Calculated properties

r²SCAN run on RbCdCl3 (Pm-3m), on the lattice of RbMnCl3 finished: aggregate compressional wave velocity VP = 4.724 km s⁻¹, transverse sound velocity vt of the polycrystalline aggregate = 2.322 km s⁻¹, Debye temperature derived from elastic moduli = 263.9 K
r²SCAN run on V5MnFe4 intermetallic (P4/mmm) (remark: doubtful) finished: aggregate compressional wave velocity VP = 5.982 km s⁻¹, transverse sound velocity vt of the polycrystalline aggregate = 3.821 km s⁻¹, Debye temperature derived from elastic moduli = 532.0 K
MACE-MPA-0 (machine-learned potential) run on BaTiS3 (Pm-3m) finished: aggregate compressional wave velocity VP = 5.147 km s⁻¹, transverse sound velocity vt of the polycrystalline aggregate = 2.830 km s⁻¹, Debye temperature derived from elastic moduli = 333.1 K
PET-OMAD-S (machine-learned potential) run on Cu7In intermetallic (Fm-3m) finished: aggregate compressional wave velocity VP = 4.576 km s⁻¹, transverse sound velocity vt of the polycrystalline aggregate = 2.257 km s⁻¹, Debye temperature derived from elastic moduli = 324.5 K
MACE-MPA-0 (machine-learned potential) run on Hf7Te (hafnium telluride) (Fm-3m) finished: aggregate compressional wave velocity VP = 3.368 km s⁻¹, transverse sound velocity vt of the polycrystalline aggregate = 1.585 km s⁻¹, Debye temperature derived from elastic moduli = 190.3 K
GGA-PBEsol run on Mn13Fe3 intermetallic (Amm2) (remark: doubtful) finished: aggregate compressional wave velocity VP = 6.545 km s⁻¹, transverse sound velocity vt of the polycrystalline aggregate = 3.837 km s⁻¹, Debye temperature derived from elastic moduli = 577.7 K
r²SCAN run on SnMg6SiNF (F-43m) finished: aggregate compressional wave velocity VP = 6.325 km s⁻¹, transverse sound velocity vt of the polycrystalline aggregate = 3.735 km s⁻¹, Debye temperature derived from elastic moduli = 484.9 K
r²SCAN run on Au4MnGa intermetallic (Cmmm) finished: aggregate compressional wave velocity VP = 3.225 km s⁻¹, transverse sound velocity vt of the polycrystalline aggregate = 1.174 km s⁻¹, Debye temperature derived from elastic moduli = 155.1 K
MACE-MPA-0 (machine-learned potential) run on ScP (Fm-3m), on the lattice of GaP finished: aggregate compressional wave velocity VP = 8.712 km s⁻¹, transverse sound velocity vt of the polycrystalline aggregate = 5.132 km s⁻¹, Debye temperature derived from elastic moduli = 660.8 K
SevenNet-0 (machine-learned potential) run on Nb6NiGa intermetallic (Pm-3) finished: aggregate compressional wave velocity VP = 5.146 km s⁻¹, transverse sound velocity vt of the polycrystalline aggregate = 2.236 km s⁻¹, Debye temperature derived from elastic moduli = 292.2 K
r²SCAN run on FeRu3 intermetallic (I4/mmm) (remark: not the ground state) finished: aggregate compressional wave velocity VP = 6.186 km s⁻¹, transverse sound velocity vt of the polycrystalline aggregate = 3.320 km s⁻¹, Debye temperature derived from elastic moduli = 466.9 K
SevenNet-l3i5 (machine-learned potential) run on TiCo5 intermetallic (F-43m) finished: aggregate compressional wave velocity VP = 6.134 km s⁻¹, transverse sound velocity vt of the polycrystalline aggregate = 3.102 km s⁻¹, Debye temperature derived from elastic moduli = 450.6 K